{"compound": "fluorinated β-Ga2O3(010) with surface densities of 2.9 nm⁻² terminal F and 8.7 nm⁻² bridging F", "system": "etch step *GaF2 + HCl(g) → *GaF2-Cl + H (on 1 O) (HCl splitting its H-Cl bond), at a site with one Ga that starts bonded to F at 1.75, F at 1.99, O at 1.87, O at 1.87 and O at 2.05 Å, 1.37 nm² cell", "method": "r²SCAN+rVV10", "remark": "the surface is metastable, as it has a lower form", "Ga-Cl distance at the transition state (a bond that the reaction forms) [Å]": 2.43, "scissile Cl–H bond length in the transition structure [angstrom]": 1.45, "lower bound on the imaginary frequency of the transition state [cm-1]": 560}